## AgH$_3$NBr (P2$_1$/m), Hg on the Ag site, 1 out of 8
optB88-vdW results
total spin magnetic moment of the cell: 0.984 μ_B
largest atomic spin magnetic moment: 0.286 μ_B

## zinc blende HgSe (F$\bar{4}$3m), Ti on the Hg site, 1 out of 16
PBEsol results
remark: doubtful: the moment doesn't fit the electron count, so bands are partly filled on this k-mesh
total spin magnetic moment of the cell: 1.037 μ_B
largest atomic spin magnetic moment: 0.677 μ_B

## CrRb$_3$H$_6$ (Fm$\bar{3}$m), neutral vacancy on the Rb sublattice (12-fold site), supercell of 40 atoms
TASK results
total spin magnetic moment of the cell: 11 μ_B
largest atomic spin magnetic moment: 2.798 μ_B

## AlRhCl$_6$, Pt on the Rh site in a sheet, 1 out of 4
PBEsol results
total spin magnetic moment of the cell: 1 μ_B
largest atomic spin magnetic moment: 0.484 μ_B

## Co2PtNiAl4 (R-3m), neutral Al-on-Pt antisite, 32-atom cell
TM results
remark: doubtful
total spin magnetic moment of the cell: 8.247 μ_B

## L21 InCu$_2$Ce, neutral Cu-on-Ce antisite, supercell of 32 atoms
r²SCAN results
remark: doubtful
total spin magnetic moment of the cell: 5.96 μ_B

## ZnHgCd$_2$S$_4$ (P1), neutral vacancy on the Hg sublattice, supercell of 32 atoms
PBEsol results
remark: doubtful: the moment doesn't fit the electron count, so bands are partly filled on this k-mesh
total spin magnetic moment of the cell: 0.746 μ_B
largest atomic spin magnetic moment: 0.079 μ_B

## MnSb$_2$S$_4$ (P$\bar{1}$), Cl on the S site (site 2 of 4), 1 out of 16
r²SCAN results
remark: not the ground state; doubtful: the moment doesn't fit the electron count, so bands are partly filled on this k-mesh
total spin magnetic moment of the cell: 20.33 μ_B
largest atomic spin magnetic moment: 4.452 μ_B

## AlBN$_2$ (P3m1), Ge on the B site, 1 out of 9
PBEsol results
total spin magnetic moment of the cell: 1 μ_B
largest atomic spin magnetic moment: 0.128 μ_B

## Cu6SnWSe8 (I-4m2), Zn substituting for Cu, 1 in 12
PBEsol results
remark: doubtful: the moment doesn't fit the electron count, so bands are partly filled on this k-mesh
total spin magnetic moment of the cell: 0.701 μ_B
largest atomic spin magnetic moment: 0.306 μ_B

## Mo3VTe8 (P-6m2), Se substituting for Te (site 3 of 4), 1 in 24
rVV10 results
total spin magnetic moment of the cell: 2.907 μ_B
largest atomic spin magnetic moment: 1.014 μ_B

## SnGeO$_2$ (P4/nmm), Al on the Sn site, 1 out of 8
SCAN+rVV10 results
total spin magnetic moment of the cell: 0.999 μ_B
largest atomic spin magnetic moment: 0.117 μ_B

## CrY$_3$Mg$_2$S$_8$ (R$\bar{3}$m), neutral H interstitial defect, supercell of 28 atoms
r2SCAN+rVV10 results
total spin magnetic moment of the cell: 7 μ_B
largest atomic spin magnetic moment: 3.313 μ_B

## CuSiO$_3$ (Pmma), Ag on the Cu site, 1 out of 8
r²SCAN results
remark: not the ground state
total spin magnetic moment of the cell: 6 μ_B
largest atomic spin magnetic moment: 0.720 μ_B

## Ca3Al3Si2NbO14 (P321), Ge substituting for Al, 1 in 6
vdW-DF2 results
total spin magnetic moment of the cell: 0.999 μ_B
largest atomic spin magnetic moment: 0.296 μ_B

## CoMg$_{15}$ (P$\bar{6}$m2), Li on the Mg site (site 5 of 5), 1 out of 45
r2SCAN+rVV10 results
remark: doubtful
total spin magnetic moment of the cell: 5.441 μ_B

## CrLi$_2$O$_2$F (P$\bar{3}$m1), neutral O interstitial, supercell of 24 atoms
r²SCAN results
remark: not the ground state
total spin magnetic moment of the cell: 12 μ_B
largest atomic spin magnetic moment: 2.572 μ_B

## matlockite-type BaFI (P4/nmm), S on the I site, doped with 25% sulfur
r²SCAN results
total spin magnetic moment of the cell: 1 μ_B
largest atomic spin magnetic moment: 0.522 μ_B

## Zn4SSe3 (P-4m2), As substituting for Se (site 2 of 2), 1 in 12
BLYP+U results
remark: doubtful
total spin magnetic moment of the cell: 0.293 μ_B
largest atomic spin magnetic moment: 0.088 μ_B

## TiHfO$_4$ (Pnc2), neutral vacancy on the Hf sublattice, supercell of 24 atoms
r²SCAN results
total spin magnetic moment of the cell: 4 μ_B
largest atomic spin magnetic moment: 0.777 μ_B

## Lu$_2$Si$_2$O$_7$ (C2/m), Mn on the Lu site, 1 out of 6
r²SCAN results
total spin magnetic moment of the cell: 4 μ_B
largest atomic spin magnetic moment: 3.547 μ_B

## HMnCl$_3$ (P$\bar{1}$), neutral vacancy on the Cl sublattice (site 2 of 3), supercell of 30 atoms
LDA results
remark: not the ground state
total spin magnetic moment of the cell: 29 μ_B
largest atomic spin magnetic moment: 4.339 μ_B

## Al$_5$InAs$_4$Sb$_2$ (P3m1), Hg on the Al site (site 4 of 5), 1 out of 20
PBEsol results
remark: doubtful: the moment doesn't fit the electron count, so bands are partly filled on this k-mesh
total spin magnetic moment of the cell: 0.551 μ_B
largest atomic spin magnetic moment: 0.042 μ_B

## MoSrF$_6$ (P312), neutral F interstitial, supercell of 24 atoms
PBEsol results
remark: doubtful: two programs disagree under PBEsol
total spin magnetic moment of the cell: 5 μ_B